First-principles data

Crystal  Space group  Case  Theory  Remark  Result
Ga4B2N4AsP  Cm  -  r²SCAN+D3(BJ)-ATM  doubtful  harmonic mean of the directional hole effective masses 0.316 m₀
SrB2S4  Cccm  -  BEEF-vdW  -  effective mass of electrons 0.66 m₀
Ti2FeIr2PdAl2  P-4m2  -  HSE  doubtful: the result may have an error that comes from the set-up or the analysis  incompressibility 111 GPa
Ba2MnTaO6  Fm-3m  using the Ba2YbTaO6 cell parameters  GGA-PBEsol  -  DOS near EF (about ±0.2 eV) 0.184 states/eV per atom; electron spin polarization in an energy window around EF 100 %; maximum local spin moment 3.721 μ_B
NbOBrI2  C2/m  +0.5% (010) biaxial strain  HSE06+D3(BJ)  -  calculated band gap 1.4 eV
Hf5Se4  I4/m  -  optB88-vdW  -  DOS near EF (about ±0.2 eV) 0.486 states/eV per atom
Mo4AlGeC2  P-6m2  -1.2% (10-10) biaxial strain  r²SCAN  -  DOS near EF (about ±0.2 eV) 0.531 states/eV per atom; strain energy 4.651 meV atom⁻¹; ⟨σ∥⟩ (tension positive) -4.813 GPa
K2AgBr7  I4/mmm  -  WC  doubtful: it includes the strain energy of another functional's geometry  ΔEf -0.9 eV/atom
Pt4Ni3PdAu4In4  I4mm  -  PET-OMat-S (machine-learned potential)  -  incompressibility 145 GPa
Mo2ReS4Se2  P3m1  -  rVV10  -  DOS near EF (about ±0.2 eV) 0.281 states/eV per atom
Ni2Cu  P-3m1  -1.5% (0001) biaxial strain  GGA-PBEsol  -  DOS near EF (about ±0.2 eV) 1.305 states/eV per atom; average band velocity magnitude at EF 2.552 10⁵ m/s; electron spin polarization in an energy window around EF -66.29 %; maximum local spin moment 0.445 μ_B; orbital moment m_orb of the most strongly magnetic element 0.037 μ_B; strain energy 6.796 meV atom⁻¹
NbPt5Cu2  I4/mmm  -  PET-OMAD-S (machine-learned potential)  -  lowest Γ-point phonon frequency excluding acoustic modes (imaginary reported as negative) 87.43 cm⁻¹
HfZr3O8  C222  -  r²SCAN  -  cell volume per atom 14 Å^3/atom
B2Cl3I3  P-6  at 0.5 GPa  HSE06+D3  -  cell parameter a 6.892 Å; c lattice constant 6.817 Å; mass density 3.012 g/cm3; mean nearest-neighbor separation 1.920 Å; shortest Cl nearest-neighbour distance 1.734 Å; longest Cl–neighbour distance in the first coordination sphere 1.734 Å
Fe4Rh5Zn  P4/mmm  -  r²SCAN  -  calculated band gap 0.0 eV
Ba2PtNiS6  Fm-3m  -  GGA-PBEsol  -  DOS near EF (about ±0.2 eV) 1.049 states/eV per atom
WSnSeS3  -  2D form, using the WReSeS3 cell parameters  DFT-LDA  -  DOS near EF (about ±0.2 eV) 0.452 states/eV per atom
YCu2Sn2  P4/nmm  -  r²SCAN+D3(BJ)-ATM  -  cell volume per atom 20 Å^3/atom
YOH  F-43m  using the LaOH cell parameters  r²SCAN  -  effective mass of electrons 0.69 m₀
PtCu6Pb  P-6m2  -  PET-OMat-S (machine-learned potential)  -  single-crystal elastic constant C11 131.4 GPa; single-crystal elastic constant C12 142.4 GPa; single-crystal elastic constant C13 95.06 GPa; single-crystal elastic constant C33 206.4 GPa; single-crystal elastic constant C44 29.60 GPa
CsRbRuCl4Br2  I-4m2  -  r²SCAN  -  single-crystal elastic constant C13 9.81 GPa; single-crystal elastic constant C33 18.90 GPa; single-crystal elastic constant C44 8.96 GPa; maximum local spin moment 1.435 μ_B
AgNiS2  P63/mmc  (0001) biaxial strain, ε∥ = +2.25%, ε⊥ = 0  GGA-PBEsol  -  power reflection coefficient at 589 nm 51.23 %; index of refraction at 589 nm 2.700; imaginary part of the refractive index at 589 nm 2.908; index of refraction at 193 nm 1.619; imaginary part of the refractive index at 193 nm 0.950
HfNbF6  Fm-3m  -1% (111) biaxial strain  r²SCAN  -  cell parameter a 8.283 Å; mass density 4.507 g/cm3; mean nearest-neighbor separation 2.026 Å; shortest F nearest-neighbour distance 2.012 Å; longest F–neighbour distance in the first coordination sphere 2.130 Å; strain component in the direction normal to (111) 2.064 %
IrPt2PdSi4  Pm  -1% (010) biaxial strain  PET-OMAD-S (machine-learned potential)  -  cell volume per atom 14 Å^3/atom